First-principles data

Task: estimate the HSE result for a near-interface Si dangling bond backed by three Si, SiO₂ on Si(001), model 3 (0.8 Å into the Si from interface 2, total charge 0, reaction: Si• + HF → Si-F + H) (remark: one path at one site in one model; the released atom ends up bonded, not free; not checked against measurements).
Answer: energy of the initial state relative to the neutral dangling bond alone and HF in the gas 0.04 eV and energy of the transition state relative to the neutral dangling bond alone and HF in the gas 1.14 eV